Simulation summary

Within DFT (PBEsol), the barium strontium oxide Ba3SrO3 (R3m, rhombohedral) (remark: doubtful: the gap is so narrow that the bands may be inverted) is found to have a direction-averaged hole mass mh (harmonic mean) of 0.657 mₑ.
Cs2SnCl2At2 (I4/mmm, tetragonal) was studied in r2SCAN+D3(BJ)-ATM, where its direction-averaged hole mass mh (harmonic mean) equals 0.307 mₑ.
Within DFT-LDA, Sc2CF2 (R-3m, rhombohedral) (remark: doubtful) is found to have a direction-averaged hole mass mh (harmonic mean) of 1.060 mₑ.
A sheet of GeO (Imm2) (4 layers) was studied in rVV10, where its direction-averaged hole mass mh (harmonic mean) equals 2.211 mₑ.
the barium calcium sulfide Ba2CaS3 (Immm, orthorhombic) was studied in DFT (PBEsol), where its direction-averaged hole mass mh (harmonic mean) equals 0.551 mₑ, its G_VRH equals 28.49 GPa, its Young's modulus (Voigt–Reuss–Hill average) equals 71.67 GPa, its Poisson's ratio (Voigt–Reuss–Hill average) equals 0.258 and its aggregate compressional wave velocity VP equals 4.690 km/s.
the lanthanum lutetium oxide LaLuO3 (C2/m, monoclinic) was studied in DFT (PBEsol), where its direction-averaged hole mass mh (harmonic mean) equals 2.163 mₑ, its G_VRH equals 47.11 GPa, its Young's modulus (Voigt–Reuss–Hill average) equals 126.2 GPa, its highest zone-center phonon frequency of the computed cell equals 563.5 cm-1, its Poisson's ratio (Voigt–Reuss–Hill average) equals 0.340 and its aggregate compressional wave velocity VP equals 4.823 km/s.
Sr4TeSeH4 (P2/m, monoclinic) was studied in DFT (PBEsol) (remark: doubtful: it relaxed to a cell whose proportions differ from the given one's by over 8%), where its direction-averaged hole mass mh (harmonic mean) equals 0.767 mₑ and its excess enthalpy over a mechanical mixture of I4/mmm Sr2TeH2 and I4/mmm Sr2SeH2 equals 10.60 meV per atom.
Within AK13, MgSnP2O8 (C2/m, monoclinic) (remark: doubtful) is found to have a direction-averaged hole mass mh (harmonic mean) of 2.455 mₑ.